Q: What does r2SCAN+rVV10 with independent particles and HSE06's gap, at long wavelengths give for BaAs2 (P21/c)?
A: The static birefringence Δn (IPA) is 0.534 and the static refractive index in the independent-particle approximation is 3.28.

Task: estimate the r2SCAN+rVV10 result for orthorhombic Na2CuSb (Cmcm, #63).
Answer: conduction-band effective mass 0.35 m0